DFT results

Crystal	Symmetry	Method	Unit-cell parameter a [Å]	Cell length b [Å]	Unit-cell parameter c [Å]
Al2PAs	P1	r²SCAN	3.932	6.809	13.51